r²SCAN+U run on RbCoTeO₆ [P312] finished: mean Rb Bader volume = 27.0 Å^3, mean Co Bader volume = 6.5 Å^3, mean Te Bader volume = 8.8 Å^3, mean O Bader volume = 15.1 Å^3
r²SCAN+rVV10 run on Y₂FeB [R3m] finished: saturation magnetic polarisation Js = 0.15 T, spin polarization P at the Fermi energy = 64 %